DFT results

r2SCAN predicts that BePb4SSe4 [R3m] has a hole effective mass (harmonic mean over directions) of 0.630 mₑ.

r²SCAN+rVV10 predicts that Ge2Sn2S3Te [Amm2] has a hole effective mass (harmonic mean over directions) of 0.312 mₑ.

r2SCAN gives NaAgF2 [P21/m] (remark: doubtful) a hole effective mass (harmonic mean over directions) of 2.787 mₑ.

PBEsol predicts that LiScPtSn [F-43m] has a hole effective mass (harmonic mean over directions) of 0.350 mₑ, a VRH shear modulus G of 63.76 GPa, an aggregate Young's modulus Y (VRH) of 161.9 GPa, a single-crystal elastic constant C11 of 164.3 GPa and a single-crystal elastic constant C12 of 93.53 GPa.